First-principles data

- BiTlLi2Br6 (space group R-3): GAM formation energy -1.17 eV/atom